DFT results

Q: What does PBE0-D3(BJ)//ωB97X-D3(BJ) give for the gas-phase dissociative ionization e⁻ + AlMe2(hmds) → AlMe2⁺ + hmds + 2 e⁻ (hmds: bis(trimethylsilyl)amido) (remark: not checked against measurements)?
A: The thermochemical threshold energy at 0 K is 10.89 eV.

Q: What does PBEsol on r2SCAN+rVV10 geometries give for a free-standing α-Ga$_{2}$O$_{3}$(11-20) slab (corundum, R-3c) with 10 cation layers (indexed on a 5.0 × 5.0 × 13.4 Å cell, bare) (remark: not checked against measurements)?
A: The surface energy (mean of both faces) is 1.46 J/m2, the energy relative to the bulk β (C2/m) phase is 201.0 meV per cation, the energy of the crystal that it was cut from relative to the bulk β (C2/m) phase is 24.7 meV per cation and the magnitude of the difference between its faces' vacuum levels is 0.00 eV.

Task: estimate the r2SCAN+rVV10//rev-vdW-DF2 result for the reaction Ru(C6H6)(chd)* → Ru(chd)* + C6H6* on Al-terminated RuAl(100) precovered with 14.9 Al per nm² (1.61 nm² cell, chd: 1,3-cyclohexadiene) (remark: the same calculation in rev-vdW-DF2 missed its lab check on clean surfaces' barriers; the barrier may be too high, as the path starts above the reactants' lowest state; the layer is metastable; DFT didn't follow the whole path; the clean surface's value is doubtful).
Answer: energy of the transition state less that on the clean surface, both relative to the gas -0.26 eV

Q: What does HISS give for an Al$_\text{Si}$ center in zircon (ZrSiO$_{4}$) (net spin 2 μB at charge +1 and 1 μB at charge 0) (remark: the same atoms are lower as another defect)?
A: The mass-weighted displacement ΔQ between the charge states (+1/0) is 2.56 amu^½ Å and the largest displacement of an atom between the charge states (+1/0) is 0.20 Å.

Q: What does r2SCAN-D4//ωB97X-D3(BJ) give for the gas-phase electron-impact dissociative ionization PCl$_{2}$(NiPr$_{2}$) + e⁻ → NiPr$_{2}$⁺ (rearranged) + PCl$_{2}$ + 2e⁻ (remark: not checked against measurements)?
A: The thermochemical threshold energy at 0 K is 7.50 eV.

Q: What does RPBE//rev-vdW-DF2 give for diene decoordination Ru(dmbd)(CO)$_{3}$* → Ru(CO)$_{3}$* + dmbd* on CO-covered Ru(0001) (7.5 nm⁻²) (1.59 nm² cell, dmbd: 2,3-dimethylbutadiene) (remark: DFT didn't follow the whole path; an earlier saddle may be higher)?
A: The energy of the transition state relative to the gas-phase reactant is 4.44 eV.

Task: estimate the RPBE on r2SCAN geometries result for vacancy-mediated migration of Hf in Au (No. 225) (on Au's site, paired with a vacancy of Au) (remark: the same calculation in r2SCAN missed its lab check on differences between solutes).
Answer: activation energy of diffusion with equilibrium vacancies 1.59 eV and activation energy of diffusion at a fixed vacancy concentration 1.31 eV

Task: estimate the RPBE//rev-vdW-DF2 result for the reaction HfI4* + Si* → HfI3* + SiI* on Si-terminated HfSi(210) (axes b < c < a).
Answer: activation barrier from the separately adsorbed reactants 0.69 eV

Q: What does r2SCAN give for the H$_\text{i}$–B$_\text{Al}$ pair in w-AlN (net spin 1 μB at charge 0 and 0 μB at charge -1, in a metastable form at charge -1) (remark: one charge is never the lowest (negative U); such values missed their lab check)?
A: The emission width at 0 K (hole capture at charge -1) is 0.76 eV.

Task: estimate the DD-PBE0 on HSE06 geometries result for the Si$_\text{B}$–B$_\text{N}$ pair in h-BN (at the measured lattice, charge 0, spin 1/2, about Cs symmetry, nucleus: N with 3 B at 1.43 to 1.46 Å, 2.54 Å from the atom with the most spin, mean of 2 alike).
Answer: isotropic ¹⁴N hyperfine coupling a 1.81 MHz, axial ¹⁴N hyperfine coupling b (A∥ = a + 2b) 1.32 MHz and net spin on the atom (in its Voronoi cell) 0.024 electrons

Task: estimate the rev-vdW-DF2 result for SiHI2 adsorbed on Ni/Si-terminated NiSi(111) precovered with 1.9 Me-amd per nm² (1.54 nm² cell, Me-amd: N,N'-dimethylacetamidinate) (remark: this method missed its lab check on clean surfaces; the layer rearranges into a higher form than its reference, and a lower one may exist; the search may have missed a lower arrangement of the layer).
Answer: formation energy (against HI(g), SiH4(g) and H2(g)) -2.70 eV

Task: estimate the rev-vdW-DF2 result for MoCp(CO)2(NO) adsorbed on Mo(110) precovered with 9.1 CO per nm² (1.75 nm² cell) (remark: this method missed its lab check on clean surfaces; an adsorbed state may be short-lived; it may split as it lands).
Answer: change in adsorption energy from the clean surface (positive if weaker) 1.13 eV

Task: estimate the r2SCAN result for Li on Ga's site next to interstitial F in wurtzite GaN (P63mc) (net spin 0 μB at charge +1 and 1 μB at charge 0) (remark: the same atoms are lower as another defect; the spin is unsure; may be a broken-symmetry spin state; one charge would lose its carrier to a band; such values missed their lab check).
Answer: effective phonon energy (charge +1, along the +1/0 configuration coordinate) 24 meV, relaxation energy (charge 0, from the geometry of charge +1) 0.48 eV, Huang Rhys factor (charge 0, from the geometry of charge +1) 14 and effective phonon energy (charge 0, along the +1/0 configuration coordinate) 27 meV

Q: What does HSE06 on r2SCAN geometries give for an O atom (bonded to 2 In and 2 Zn; to 2 In and 1 Zn without the defect; 3.90 Å from the defect) at interstitial H (charge -1; as a hydroxyl; nearest metals In at 2.6 Å, In at 2.7 Å, Ga at 2.7 Å, In at 2.8 Å and In at 3.0 Å) in amorphous InGaZnO_x (In/Ga/Zn molar ratio 2/1/2) (remark: such values missed their lab check; a learned potential made the glass; it may ionize in a larger cell; metals trap two of the electrons, and in HSE06 such forms are almost never as stable as charge +1; includes a lasting rearrangement of the glass)?
A: The quadrupole coupling C_Q of ¹⁷O is 3.69 MHz.

Q: What does ωB97M-V/SMD//B3LYP-D4 with no outer waters give for aqueous [TaO(C2O4)(OH)3]²⁻ (distorted octahedral, singlet, ligand bound by 2 carboxyl O; ligand, in any protonation state: oxalate)?
A: The intrinsic atomic orbital charge on Ta is 1.88 e, the intrinsic atomic orbital charge on the oxalate ligand is -1.52 e, the mean intrinsic atomic orbital charge per hydroxide ligand is -0.50 e, the intrinsic atomic orbital charge on the oxo ligand is -0.87 e and the intrinsic atomic orbital charge on the most positive H is 0.397 e.

Q: What does HSE06 on r2SCAN geometries give for an O atom (bonded to 3 In and 1 Ga; 3.29 Å from the defect) at an O vacancy holding one H (charge +1; as H on metal; the missing O was bonded to 2 In, 1 Ga and 1 Zn; nearest metals Ga at 1.9 Å, In at 2.3 Å, Zn at 2.5 Å, In at 2.7 Å and In at 3.9 Å) in amorphous InGaZnO_x (In/Ga/Zn molar ratio 4/1/1) (remark: such values missed their lab check; a learned potential made the glass)?
A: The quadrupole coupling C_Q of ¹⁷O is 2.91 MHz.

Q: What does HSE06 on r2SCAN geometries give for an In atom (bonded to 5 O and 1 H; to 6 O without the defect; 2.40 Å from the defect) at an O vacancy holding one H (charge +1; as H on metal; the missing O was bonded to 2 In and 2 Zn; nearest metals Zn at 1.7 Å, In at 2.2 Å, In at 2.5 Å, Zn at 2.7 Å and Ga at 3.2 Å) in amorphous InGaZnO_x (In/Ga/Zn molar ratio 1/1/2) (remark: such values missed their lab check, which had only other elements; a learned potential made the glass)?
A: The quadrupole coupling C_Q of ¹¹⁵In is 169 MHz.

Task: estimate the PBEsol ΔSCF on HSE06 geometries result for an N atom (bonded to 3 Si at 1.66 to 1.73 Å; 2.3 Å from the defect's centre; 3.9 Å into the amorphous Si3N4 from the interface at the N face (000-1) of GaN) at an N vacancy (charge -1; 4.0 Å into the amorphous Si3N4 from the interface at the N face (000-1) of GaN) in a stack of Si3N4 on the polar faces of GaN (remark: atoms' shifts narrowly missed their lab check; one small model of the interface; a bond of the stack has broken).
Answer: core-level N 1s binding-energy shift (relative to the same atom without the defect) -0.54 eV, initial-state part of the N 1s shift (relative to the same atom without the defect) -0.41 eV and final-state (screening) part of the N 1s shift (relative to the same atom without the defect) -0.13 eV

Q: What does PBEsol give for the band of the O-H stretch of weakly hydrogen-bonded OH bonded to three La (the higher in wavenumber of 2 such; one mode per cell) on hydroxylated (0001) face of La$_{2}$O$_{3}$ in the hexagonal phase with an areal density of 10.0 OH per nm² (1.2 nm² cell) (remark: such values missed their lab check in r2SCAN+rVV10; one of several forms of this termination)?
A: The harmonic wavenumber is 3462 cm-1.

Q: What does HSE06 + one-dimensional multiphonon theory give for the Te$_\text{Si}$–Bi$_\text{Si}$ pair in c-Si (net spin 0 μB at charge +1 and 1 μB at charge 0) (remark: it has rearranged away from the named sites; depends on the cell's size; from an extrapolated curve; near or past the s-wave limit, so it only shows fast capture; such values missed their lab check badly, and real capture can be far faster)?
A: The direct multiphonon capture cross-section at 300 K (electron capture at charge +1) is 2.8e-13 cm², the direct multiphonon capture cross-section at 150 K (electron capture at charge +1) is 4.2e-13 cm², the direct multiphonon capture cross-section at 450 K (electron capture at charge +1) is 2.1e-13 cm², the direct multiphonon capture coefficient at 300 K (electron capture at charge +1) is 5.8e-06 cm³/s and the activation energy of the capture cross-section near 300 K (electron capture at charge +1) is -0.02 eV.

Task: estimate the r2SCAN result for a Ga atom (bonded to 4 O; 3.51 Å from the defect) at an O vacancy (charge +2; the missing O was bonded to 2 Ga and 2 Zn; nearest metals Ga at 2.2 Å, Ga at 2.4 Å, Zn at 2.5 Å, Zn at 2.8 Å and Ga at 3.4 Å) in amorphous Ga-Zn-O with Ga:Zn = 5:1 (remark: not checked against measurements; a learned potential made the glass; without the cell's charged background, about 0.2 eV higher per unit of positive charge; with the core hole its sign may differ).
Answer: initial-state Ga 1s binding-energy shift (relative to its element's mean in the defect-free film) 0.27 eV and initial-state Ga 1s binding-energy shift (relative to the same atom without the defect) 0.19 eV

Task: estimate the RPBE on rescaled rev-vdW-DF2 geometries result for interstitial N beneath the Si-terminated C49-TiSi$_{2}$(021) surface (axes a < c < b, 1.2 N atoms/nm², most stable site 2.37 to 4.73 Å deep) (remark: the same calculation in rev-vdW-DF2 missed its lab check on pure metals; the real surface would probably be partly covered by its own adatoms).
Answer: absorption energy (N taken from gaseous NH3 minus 3/2 H2, negative if exothermic) 2.15 eV and energy relative to N on the surface 2.16 eV

Q: What does PBEsol ΔSCF on r2SCAN+rVV10 geometries give for a C atom (in C5H7O2; bonded to H and 2 C) of the adsorbed product of the step Cu(acac)2 → Cu(acac)* + acac* on bare (111)-oriented aluminum surface (coverage 0.91 per nm²) (remark: not checked against measurements; the product may have lower forms)?
A: The core-level C 1s binding-energy shift (relative to C bonded to 4 H in gaseous CH4, after adding the adsorbate-free surface's work function) is -2.37 eV.

Q: What does ωB97M-V//ωB97X-D3(BJ) give for the gas-phase oxidative-addition reaction [Rh(acac)(CO)] + HF → [RhH(acac)F(CO)] (acac: acetylacetonate) (remark: this method missed its lab check on transition metals' reaction enthalpies; a species has a lower, rearranged form)?
A: The reaction enthalpy at 298 K is -47.1 kJ/mol, the Gibbs energy of reaction at 100 °C and 1 bar is 5.5 kJ/mol, the Gibbs energy of reaction at 200 °C and 1 bar is 19.7 kJ/mol, the Gibbs energy of reaction at 300 °C and 1 bar is 33.9 kJ/mol and the Gibbs energy of reaction at 400 °C and 1 bar is 48.0 kJ/mol.